| Formula | Space group | Case | Method | Remark | Result | measured |
|---|---|---|---|---|---|---|
| ordered W0.5Mo0.5N | P63/mmc | point defect Vac_N^{×}, 32-atom cell, from the pure elements | GGA-PBEsol | - | defect formation enthalpy ΔH_f 1.92 eV | - |
| (10-10) MnZnTe2 surface | P-3m1 | 7.1 Å film | DFT-LDA | - | workfunction 5.04 eV | - |
| SnPtS2Se2 | P2/m | free-standing 2D crystal, 2 layers | PBE+D3(BJ) | - | E_vac − E_VBM 5.62 eV | - |
| IrCo2Pt | I-4m2 | - | GGA-PBE | - | density of states within about 0.2 eV of the Fermi energy 1.467 states/eV per atom; average Fermi velocity 2.673 10⁵ m/s; spin polarisation of the electronic states near the Fermi level -6.26 %; largest atomic spin magnetic moment 1.524 μB | - |
| (10-10) 1T-PtTe2 surface | - | 3.5 Å film | GGA-PBE | - | CBM depth below vacuum 4.43 eV | - |
| HfSn4S10 | C2/m | free-standing 2D crystal, 1 layer | optB88-vdW | doubtful: the k-mesh, or the interpolation on it, may be too coarse | E_f -0.61 eV atom⁻¹ | - |
| IrCoSi4 | R-3m | point defect Si_Co^{×}, 24-atom cell | GGA-PBE | - | density of states within about 0.4 eV of the Fermi energy 0.291 states/eV per atom | - |
| (11-20) ordered In0.5Ga0.5N surface | P3m1 | 10.1 Å film | HSE06@PBE | - | CBM depth below vacuum 4.43 eV | - |
| MgCdSnSiO6 | R3 | point defect Vac_Mg^{×}, 70-atom cell, from the pure elements | GGA-PBEsol | - | defect formation enthalpy ΔH_f 8.16 eV | - |
| (0 0 1) MnTe2 surface | Pa-3 | 13.4 Å film | GGA-PBE | - | surface formation energy 0.32 J m⁻² | - |
| ZrHfS2Se2 | P-3m1 | Cl substituting for S, 1 in 8 | DFT-LDA | doubtful | net spin magnetisation per cell 0.010 μB; largest atomic spin magnetic moment 0.001 μB | - |
| (0001) LiHg3 surface | P63/mmc | 9.6 Å film | LDA (VWN) | - | computed band gap E_g 0.00 eV | bulk LiHg3 (DO_19, P63/mmc): band gap 0 eV (a metal, no gap) |
| Ag2Al3 | - | (001)-oriented film, about 10 Å thick (on the ordered crystal's own axes), with Sn for the outermost Al | GGA-PBE | - | workfunction 4.11 eV | - |
| VB | - | (001)-oriented film, about 9 Å thick, with Ta for the outermost V | r²SCAN | - | density of states within about 0.2 eV of the Fermi energy 0.349 states/eV per atom | - |
| (1 1 0) NaLiSe surface | F-43m | 18.4 Å film | HSE06@PBE | doubtful: the cells may differ in a second way, such as a distortion that only some of them made, so their differences needn't come from the stated change | computed E_g^dir 3.096 eV | - |
| BaCuB2O5 | C2 | point defect O_i^{×}, 27-atom cell | optB88-vdW | - | computed max. energy gap near E_F 3.136 eV; computed energy of the lowest unoccupied state relative to the highest occupied state 0.000 eV | - |
| La3ScIn2 | P-3m1 | - | PET-MAD-S 1.6 (machine-learned potential) | - | E_f -0.45 eV atom⁻¹ | - |
| WSeTe | P-3m1 | sheet, 4 layers | PBE+D3(BJ) | - | computed band gap E_g 0.62 eV | - |
| W2Mo2Te3SSe4 | Pm | - | PBE+D3(BJ) | - | E_f -0.49 eV atom⁻¹ | - |
| (11-20) CdZnSeTe surface | P3m1 | 8.7 Å film | HSE06@PBE | - | CBM depth below vacuum 3.78 eV | - |
| Au | I4/mmm | (100) surface, 8.5 Å film | GGA-PBE | doubtful: it includes the strain energy of another functional's geometry | surface formation energy 0.92 J m⁻² | Au (Fm-3m): mean surface energy 1.41 J/m² (near melting point) |
| CrSn2 | P6222 | (0001) surface, 9.9 Å film | GGA-PBEsol | - | density of states within about 0.2 eV of the Fermi energy 0.803 states/eV per atom; spin polarisation of the electronic states near the Fermi level 6.75 %; largest atomic spin magnetic moment 3.130 μB | - |
| rhombohedral MoS2 | - | free-standing 2D crystal, 2 layers | HSE | doubtful: the step to a band edge, which was taken from another method's bands, may not hold here | computed E_g^dir 2.319 eV | - |
| (0001) Nb2WMo2 surface | R-3m | 9.2 Å film | r²SCAN | - | density of states within about 0.2 eV of the Fermi energy 0.857 states/eV per atom | - |